DFT results

| Crystal | Symmetry | Case | Theory | Remark | Result |
|---|---|---|---|---|---|
| tetragonal B₂Te₅ | I4/m, No. 87 | - | DFT-PBE | - | volume per atom 28.0 Å3/atom |
| monoclinic lithium tetrachlorogallate | C2/m, No. 12 | - | HSE06@PBE | - | computed band gap E_g 4.53 eV |
| Ga2SbI | P3m1 | - | rVV10 | - | computed band gap E_g 0.00 eV |
| monoclinic Ni₃Zn₄ | C2/m, No. 12 | - | MACE-MPA-0 (machine-learned potential) | without LO-TO splitting | top zone-centre optical mode 254 cm-1 |
| cubic NiMo | Pm3̄m, No. 221 | - | EAM (force field) | - | volume per atom 13.7 Å3/atom |
| Mg5Sn2O7 | C2/m | - | HSE03 | - | computed minimum direct energy gap 1.823 eV |
| GeBi2Se2Te2 | Imm2 | - | DFT-PBEsol | - | formation energy -0.14 eV atom⁻¹ |
| rhombohedral TiWMoC₂ | R3m, No. 160 | - | PET-OMat-S (machine-learned potential) | - | formation energy -0.28 eV atom⁻¹ |
| tetragonal Li₄AsH | I4₁/a, No. 88 | -2.25% [001] uniaxial strain, lateral dimensions fixed | DFT-PBEsol | - | static dielectric constant ε_0 23.9 |
| triclinic Na₂AgCrO₃ | P1̄, No. 2 | - | DFT-r2SCAN | - | magnetic moment 0.43 Bohr magnetons per atom |
| orthorhombic perovskite yttrium orthoscandate | - | ε_biax = +4.5% in the (001) plane | DFT-PBE | - | m_e* 1.27 m0 |
| monoclinic Pt₂Pd₂GeSi₃ | Pm, No. 6 | -2.4% biaxial (001) strain at constant perpendicular cell length | DFT-PBEsol | - | electronic density of states near the Fermi level (within about 0.2 eV) 0.269 states/eV per atom; strain-induced change in total energy 22.24 meV/atom; avg. in-plane stress (+ = tension) -10.44 GPa |